tetragonal Be$_{2}$Mo$_{2}$Ta (P4/mbm) was studied in r²SCAN (remark: −2.45 eV on another face), where its adsorption energy of N by r2SCAN equals -2.69 eV. Within r²SCAN, the (001) surface of Fe7Al (I4/mmm) is found to have an adsorption energy of N by r2SCAN of -1.37 eV. tetragonal Al$_{3}$Fe$_{4}$Ga (110) (I4/mmm) (slab: large) was studied in r²SCAN, where its adsorption energy of N by r2SCAN equals -0.25 eV, its adsorption energy of O by r2SCAN equals -0.98 eV and its adsorption energy of N less that of O by r2SCAN equals 0.729 eV. orthorhombic B$_{2}$Fe$_{5}$ (010) (Cmmm) (slab: large) was studied in r²SCAN, where its adsorption energy of N by r2SCAN equals -1.55 eV, its adsorption energy of O by r2SCAN equals -1.26 eV and its adsorption energy of N less that of O by r2SCAN equals -0.286 eV.